Simulation summary

formula, case, method, remark, ¹⁷O isotropic hyperfine coupling constant [MHz], uniaxial hyperfine constant b of the oxygen-17 nucleus (A∥ = a + 2b) [MHz], e²qQ/h for ¹⁷O [MHz], Voronoi spin population of the atom [electrons]
monoclinic HfO2, "defect pair of carbon on the oxygen site and tin on the hafnium site, charge -1, spin 1/2, on the O site with 4 Hf at a mean 2.20 Å, about C1 symmetry, nucleus: O with 3 Hf at 2.08 to 2.26 Å and 1 Sn at 2.34 Å, 2.71 Å from the atom with the most spin", PBEsol on HSE06 geometries, this charge is never the stable one, -12.2, -4.58, -1.18, 0.030
monoclinic ZrO2, "defect pair of aluminum on the zirconium site and silicon on the zirconium site, charge 0, spin 1/2, about C1 symmetry, nucleus: O with 1 O at 2.12 Å and 3 Zr at 2.16 to 2.22 Å, with the most spin", DD-PBE0 on HSE06 geometries, "a lower, rearranged state exists", -77.9, -89.9, -7.98, 0.559
α-Al2O3, "defect pair of silicon on the aluminum site and silicon on the aluminum site, charge +1, spin 1/2, about C1 symmetry, nucleus: O with 3 Al at 1.80 to 1.91 Å, 2.3 Å from the atom with the most spin", DD-PBE0 on HSE06 geometries, this charge is never the stable one, -94.5, -11.8, 2.26, 0.084